Simulation summary

LaCl3(10-10) slab, reaction LaBr2* + Cl* → La vacancy + LaClBr2(g) at a top La atom (originally bonded to 8 Cl), 1.96 nm² cell | HSE06-D3(BJ)//r²SCAN+rVV10 (remark: not checked against measurements) | desorption energy of the etching product 5.24 eV
HfOF2 in the amorphous phase, reaction Hf(TMEDA)* + 4 F* → Hf vacancy + HfF4(TMEDA)(g) (TMEDA = tetramethylethylenediamine) at a top Hf atom (originally bonded to 6 F), 1.39 nm² cell | ωB97M-V//r²SCAN+rVV10 (remark: not checked against measurements; one site of one small amorphous model) | desorption energy of the etching product 3.13 eV
CuCl(110) slab, reaction Cu(CNCH3)2* + Cl* → Cu vacancy + CuCl(CNCH3)2(g) at a top Cu atom (originally bonded to 3 Cl), 1.60 nm² cell | RPBE//r²SCAN+rVV10 (remark: not checked against measurements; the whole slab distorted, so it may not be the real surface) | desorption energy of the etching product 0.27 eV
fluorinated In2O3(111) surface of the bixbyite phase at a F coverage of 3.4 nm⁻², reaction In(CH3COO)3* → In vacancy + In(CH3COO)3(g) at a top In atom (originally bonded to 3 O and 3 F), 1.78 nm² cell | r²SCAN+rVV10 (remark: not checked against measurements; a state may be metastable) | desorption energy of the etching product 5.50 eV
6-fold site of α-AlF3(01-12), reaction Al(C2H5)3* → Al vacancy + Al(C2H5)3(g) at a top Al atom (originally bonded to 6 F), 1.92 nm² cell | RPBE//r²SCAN+rVV10 (remark: not checked against measurements; a state may be metastable) | desorption energy of the etching product 0.75 eV
α-PdCl2(110) surface, reaction PdH* + Cl* → Pd vacancy + PdHCl(g) at a top Pd atom (originally bonded to 4 Cl), 1.55 nm² cell | RPBE//r²SCAN+rVV10 (remark: not checked against measurements) | desorption energy of the etching product 2.12 eV
5-fold site on the GaF3(01-12) surface, reaction Ga(CO)* + 3 F* → Ga vacancy + GaF3(CO)(g) at a top Ga atom (originally bonded to 5 F), 2.01 nm² cell | RPBE//r²SCAN+rVV10 (remark: not checked against measurements) | desorption energy of the etching product 2.28 eV
fluorinated α-Al2O3(0001), with 10.2 F per nm², reaction Al(CH3COO)* + 2 F* → Al vacancy + AlF2(CH3COO)(g) at a top Al atom (originally bonded to 3 F and 3 O), in a rebuilt form of the surface, 1.37 nm² cell | rev-vdW-DF2//r²SCAN+rVV10 (remark: not checked against measurements; the surface has many rebuilt forms, and lower ones may exist) | desorption energy of the etching product 4.89 eV